{"formula": "RbZnScF₆", "sg": "Imma, orthorhombic", "xc": "DFT (r2SCAN)", "quadrupole coupling size (Zn) [MHz]": 12.9, "highest NQR line (Zn) [MHz]": 3.83, "field gradient Vzz (Sc) [×10²¹ V/m²]": 2.39, "field gradient's asymmetry (Sc)": 0.89, "quadrupole coupling size (Sc) [MHz]": 12.7, "highest NQR line (Sc) [MHz]": 2.49}
{"formula": "Mg₅AgGa₄", "sg": "P4/mmm, tetragonal", "xc": "DFT (r2SCAN)", "absorption of a small sphere in water (400 to 700 nm) [μm²/μm³]": 11, "absorption of a small sphere in water (700 to 1350 nm) [μm²/μm³]": 0.74}
{"formula": "GdCo₂B₂C", "sg": "I4/mmm, tetragonal", "xc": "DFT (r2SCAN)", "interband ε2 (0.5 eV)": 30, "interband ε2 (0.75 eV)": 37, "interband ε2 (1 eV)": 32, "interband ε2 (1.25 eV)": 32, "interband ε2 (1.5 eV)": 29, "interband ε2 (2 eV)": 25}
{"formula": "Ti₆AuBi", "sg": "Pm3̄, cubic", "xc": "DFT (r2SCAN)", "formation energy [eV per atom]": -0.3}